When a nanosheet of TaMoS2Se2 (+0.5% biaxial strain in its plane) is calculated with MACE-MPA-0 (machine-learned potential), the strain energy per atom is 0.572 meV/atom and the average in-plane stress (tensile positive) is 0.555 N/m.

We ran DFT (LDA) on MnFe2Co2Ni7 (Pmmm, no. 47) (remark: doubtful: it includes the strain energy of another functional's geometry) and found that its heat of formation is 0.02 eV per atom.

When MgCd2ZnS4 (Pmmm, no. 47) is calculated with DFT-PBE (remark: without LO-TO splitting), the highest-frequency Γ mode without LO–TO splitting is 282 1/cm.

When PbGeMo2Te6 (R3, no. 146) (+3% biaxial strain in the (0001) plane, other dimensions held) is calculated with DFT (LDA), the magnetic moment per atom is 0.40 μB/atom.

When cadmoselite (CdSe) (+0.8% biaxial strain in the (11-20) plane) is calculated with HSE06@PBE, the theoretical minimum direct band gap is 1.365 eV. Measurements on unstrained CdSe (P63mc) find a band gap of 1.7 eV (300 K).

When TaNbN2 (Imm2, no. 44) is calculated with DFT-PBEsol, the harmonic average of the effective mass of holes over crystal directions is 0.154 m_e, the arithmetic mean of the Voigt and Reuss shear moduli is 259.8 GPa, the modulus of elasticity (Hill average) is 625.1 GPa, the polycrystalline Poisson's ratio ν (Hill average) is 0.203 and the polycrystalline P-wave velocity is 7.698 km/s.

We ran optB88-vdW on L10 NiCu (P4/mmm) (+1% uniaxial strain along [110], other dimensions held) (remark: doubtful) and found that its average DOS within approximately ±0.2 eV of the Fermi level is 1.204 states/eV per atom.

We ran GFN1-xTB (tight binding) on SnSi5Ge6 (Pm, no. 6) (+1.6% uniaxial strain along [100]) and found that its average volume per atom is 24.0 Å^3/atom.

We ran MACE-MPA-0 (machine-learned potential) on C-type Y2O3 (+1.2% biaxial strain in the (001) plane) and found that its strain energy per atom is 2.904 meV/atom and its average in-plane normal stress (+ tensile, − compressive) is 2.503 GPa.

We ran MACE-MPA-0 (machine-learned potential) on Ge7Si5 (Cm, no. 8) (+4.5% shear strain between [001] and [010]) and found that its strain energy per atom is 6.191 meV/atom and its τ_shear is 1.971 GPa.

When AgCu2Ge (Pm) is calculated with RPBE, the average DOS within approximately ±0.2 eV of the Fermi level is 0.263 states/eV per atom.

We ran revPBE on B2Al2N3P (Pmm2, no. 25) and found that its average DOS within approximately ±0.2 eV of the Fermi level is 0.169 states/eV per atom.

We ran DFT-PBEsol on Zn5SSe2Te2 (Imm2, no. 44) and found that its theoretical minimum direct band gap is 0.983 eV.

We ran PBE+D3(BJ) on NbWMo2S8 (P3m1) (+2.25% biaxial strain in the (0001) plane, other dimensions held) and found that its theoretical energy gap is 0.00 eV.

When Pb2SbVO6 (Amm2) is calculated with HSEsol, the theoretical energy gap is 0.00 eV.

When Cd3GaN (Pm-3m, no. 221) is calculated with DFT-PBEsol, the heat of formation is 0.49 eV per atom.